Computed values

Within optB88-vdW, Hf2ZrTa3Ti6 in Cmmm is found to have a density of electronic states g(E) within roughly 0.4 eV on either side of the Fermi level of 1.514 states/eV per atom.